Simulation summary

Formula	Symmetry	System	Theory	Remark	Result
clean CoSi2(111) with the surface stacking sequence Si/Co/Si	-	surface Co atom (bonded to 7 Si, and to Cl of the adsorbate; 0.5 Å below the adsorbate-free surface's top heavy atom) beside reacted InCl3 (split into Cl2In (on Co and Si) and Cl (on Co and Si)), coverage 0.91 × 10¹⁴ cm⁻²	r2SCAN ΔSCF on r2SCAN+rVV10 geometries	its lab check passed, but had no case like this; its calibration, in a metal, may not carry over; other products may be lower	Fermi-referenced Co 2p3/2 XPS binding energy calibrated to a single measured peak 778.31 eV
indium zinc oxide (amorphous, 1 In per 2 Zn)	-	In atom (neighbours O at 2.09, 2.11, 2.12, 2.18 and 2.24 Å; nearest metal Zn at 2.83 Å), defect-free quenched configuration #1	LAK ΔSCF on r2SCAN geometries	not checked against measurements; a learned potential made the glass	In 3d XPS binding energy shift vs. the mean over In atoms in the defect-free film -0.20 eV
zinc-blende AsGa	F-43m	As_{Ga} defect, charge-state-specific ground-state geometry	DFT-r2SCAN	-	principal value of the isotropic elastic dipole tensor, P, for q = +1 and EF = E_VBM (positive = expansive) 4.0 eV
single Sr adatom on a free-standing h-BN monolayer containing a divacancy	-	where the atom settles on the sheet	r2SCAN+rVV10	-	q_Bader(Sr) 1.51 e; Hirshfeld-partitioned spin magnetization on Sr 0.00 μB; M_tot 0 μB; closest Sr–N distance 2.27 angstrom; closest Sr–B distance 2.93 angstrom
a-HfO2 surface, F surface density 6.7 nm⁻²	-	reaction Hf* + F* + HNMe2(g) → Hf(NMe2)* + HF(g) at a top Hf atom (originally bonded to 5 F and 1 O), 1.19 nm² surface cell	ωB97M-V//r2SCAN+rVV10	not checked against measurements; one patch of a glass that a learned potential made; the surface is metastable, as it has a lower form	ΔE_uptake of the ligand 0.72 eV
gas-phase reaction AlMe2(iBu) → AlHMe2 + Me2C=CH2	-	-	transition-state theory on ωB97M(2)//PBE0-D3(BJ)	not checked against measurements	log10 of the high-pressure-limit rate constant in s⁻¹ at 200 °C -0.3; log10 of the high-pressure-limit rate constant in s⁻¹ at 300 °C 2.0; log10 of the high-pressure-limit rate constant in s⁻¹ at 400 °C 3.6
defect complex V_O + 2 H near the heterointerface of an amorphous HfO2 film on amorphous SiO2	-	within non-crystalline HfO2, 0.3 Å from interface no. 1	HISS	one site in one model; a metastable level in HSE06; the glass itself may hold the carrier; the passivant doesn't stay bonded at the defect; the same calculation in HSE06 missed its lab check	(+3/+2) charge transition level above the VBM of amorphous HfO2 0.81 eV
low-density a-InGaZnO4 (ρ = 5.53 g/cm³)	-	O atom (bonded to 1 In and 3 Ga at 1.88 to 2.62 Å), defect-free quenched configuration #7	LAK on r2SCAN geometries	such values missed their lab check; a learned potential made the glass; the sign means little, as η is near 1	¹⁷O QCC (C_Q) -3.47 MHz